crystal	space group	system	method	remark	result
surface step CH3OH* + I* → CH3O* + HI* on an Mo(110) slab carrying 5.3 preadsorbed I atoms per nm²	-	simulation cell of 1.12 nm² in the surface plane	r²SCAN+rVV10//rev-vdW-DF2	the same calculation in rev-vdW-DF2 missed its lab check on clean surfaces' barriers; the layer rearranges into a higher form than its reference, and a lower one may exist	activation energy relative to the separately adsorbed reactants 1.56 eV; Ea,rev (from separately adsorbed products) 0.81 eV; ΔETS relative to the clean surface (gas-phase reference for both) 1.23 eV
HCl* → Cl* + H* on Al-terminated Ni2Al3(10-11)	-	-	rev-vdW-DF2	-	chlorine-hydrogen distance in the activated complex (bond being broken) 1.39 Å; abs(ν_imag) at the TS, rigid slab 90 cm-1; net atomic Bader charges summed over the adsorbate in the transition state -0.25 e; ZPVE correction to the forward barrier height -0.04 eV
aqueous WO2(OH)-OWO2OH + HF2⁻ reaction (W–O cleavage, WO3 cluster model)	-	6 additional explicit waters, etchant concentration 1 mol/L, via initial coordination of the entering group to the metal	LC-ωPBE-D3(BJ)/SMD//B3LYP-D4	this method missed its lab check; includes the metal's uptake of water; the metal may hold too few waters; forms with a further bridge, which can be much lower, were left out	ΔG(separated reactants → reactant complex) at 25 °C -78.8 kJ/mol; Gibbs free energy of the first transition state (W-F bond formation and H transfer) relative to the separated reactants at 25 °C -58.6 kJ/mol; relative Gibbs energy of intermediate 1 (bond intact, new group other than H2O on the metal center, 25 °C, separated reactants = 0) -93.5 kJ/mol; G(TS2) − G(separated reactants) for the W–F bond-forming and H-transfer step at 25 °C -69.7 kJ/mol; Gibbs free energy change at 25 °C from the separated reactants to the second intermediate, with the bond intact and a new non-water ligand on the metal center -110.6 kJ/mol; Gibbs free energy of TS3 (W-O bond cleavage) relative to the separated reactants at 25 °C -57.5 kJ/mol
wet-etch step in which H3PO4 in water breaks the Mo-O bond of the MoO3 cluster model MoO2(OH)-OMoO2OH	-	2 additional explicit waters, etchant concentration 1 mol/L, via initial coordination of the entering group to the metal	ωB97M-V/SMD//B3LYP-D4	this method missed its lab check; includes the metal's uptake of water; the metal may hold too few waters; forms with a further bridge, which can be much lower, were left out	ΔG of the product complex vs. separated reactants (25 °C) -1.0 kJ/mol
α-cristobalite SiO2(101) with 4.9 single silanols per nm²	-	band of the antisymmetric C-H stretch of CH3 bonded to N (the higher in wavenumber of 2 such; 10 modes per cell) at the reacting site after the step Al-O-H* + Hf(NMe2)4 → Al-O-Hf(NMe2)3* + HNMe2 (earlier: AlMe3 monomer binds at O-H and loses Me as CH4, then H2O replaces the grafted group's Me with OH, releasing CH4 (twice)), 1.6 nm² cell	r²SCAN+rVV10	not checked against measurements; the product may have lower forms	IR intensity per cell from the dynamic dipole normal to the surface 110 km/mol
amorphous Ga-Zn oxide (Ga:Zn = 1:5)	-	Ga atom (bonded to 4 O; 3.60 Å from the defect) at an O vacancy (charge 0; the missing O was bonded to 2 Ga and 1 Zn; nearest metals Ga at 1.6 Å, Ga at 1.8 Å, Zn at 2.5 Å, Zn at 3.0 Å and Zn at 3.4 Å)	HSE06 on r²SCAN geometries	such values missed their lab check; a learned potential made the glass	⁷¹Ga quadrupolar coupling constant C_Q -16.1 MHz
the reaction Co(CH3N(CH2)CH2CH2N(CH3)CH3)Cl2* → CoCl2* + CH3N(CH2)CH2CH2N(CH3)CH3* on Co/Si-terminated CoSi2(110)	-	-	r²SCAN+rVV10//rev-vdW-DF2	this method puts whole depositions too far uphill	energy change of the surface reaction, each species adsorbed on its own 0.08 eV
aqueous cleavage of the Si-H bond of Si(OSiH3)(SiH3)2-H (a cluster model of silicon's native oxide) by F⁻ with NH4⁺	-	explicit solvation by 3 extra waters, 1 molar etchant in preassociated form, associative channel	ωB97M-V/C-PCM//B3LYP-D4	this method missed its lab check; no saddle was found, so a constrained structure stands in for it	ΔG of TS1 for Si-F bond formation at 25 °C with respect to the separate reactants 58.7 kJ/mol
AlSc	Pm-3m	Cu atom occupying a Sc lattice site	optB86b-vdW on r²SCAN geometries	not checked against measurements; may not be converged with the cell's size	heat of solution of copper (references: bulk Cu and bulk Sc) 0.82 eV
4H-silicon carbide	P6_3mc	Ti atom occupying a Si lattice site adjacent to a Be atom occupying a Si lattice site, hk configuration on Si sites, total magnetic moment 2 μ_B for q = 0 and 1 μ_B for q = -1	HISS	the spin is unsure; such barriers missed their lab check, and real ones can be far lower	Marcus barrier for valence-band hole capture by the -1 charge state 0.00 eV
wurtzite AlN with 8.33% Ga and 8.33% Y on the cation sublattice	-	σ = 0, Al40Ga4Y4N48 SQS (one configuration), homogeneous P reversal, wurtzite → h-BN-like → inverted wurtzite	HSE06 on r²SCAN+rVV10 geometries	-	computed E_gap (at the transition state) 3.93 eV
β-gallium(III) oxide	C2/m	Si atom occupying a Ga lattice site adjacent to a Mg atom occupying a Ga lattice site, charge +1, spin 1/2, on the Ga site with 4 O at a mean 1.84 Å and the Ga site with 6 O at a mean 2.00 Å, about C1 symmetry, nucleus: Mg with 6 O at 2.00 to 2.14 Å, part of the defect, 2.14 Å from the atom with the most spin	PBEsol on HSE06 geometries	the sign means little, as η is near 1	²⁵Mg nuclear quadrupole coupling constant 3.12 MHz